First-principles data

compound	space group	system	functional	max. long-lived d moment (PM state) [μB]	highest instantaneous on-site magnetic moment of the d electrons [μB]
FePt3	Cmcm	cell parameters taken from FeIr3	PBEsol+DMFT	2.689	2.882